Crystal	Symmetry	Case	Method	Remark	Electron band mass [m_e]
InGaS₃	P6₁	at 4.5 GPa	GAM	doubtful	0.27